Q: What does r2SCAN give for the (010) surface plane of Cd2MgSTe2 (space group No. 44) (film thickness 13.2 Å)?
A: The ionization energy is 5.79 eV.

Q: What does PBEsol give for the (11-20) surface plane of AcKSeTe (space group No. 160) (film thickness 4.6 Å)?
A: The ionization energy is 4.79 eV.